Computed values

Crystal & System & Functional & Remark & log10 uptake rate on Ru(0001) minus log10 uptake rate on ZnO at 150 °C \\
\hline
bare Ru(0001) versus hydroxylated wurtzite ZnO(0001), with 5.6 bridging OH per nm² & initial uptake of bis(ethylcyclopentadienyl)ruthenium with no inhibitor, precursor partial pressure 10 Pa & transition-state theory on optB88-vdW//r2SCAN+rVV10 (no better than guessing on published processes) & r2SCAN+rVV10 missed its lab check on sticking probabilities; first steps on ideal surfaces, not a film's selectivity; this approach missed its lab check on selectivity; uptake on Ru(0001) may be too high; uptake on ZnO may be too high & 9.2 \\